Calculated properties

Calculations on the F 1s core level of rhombohedral PbK4F6 (space group No. 167) (reference: LiF, in space group 225) with r2SCAN meta-GGA yield a core-level ΔEb of 0.73 eV, an initial-state shift of 1.78 eV and a screening correction to the initial-state core-level shift of -1.05 eV.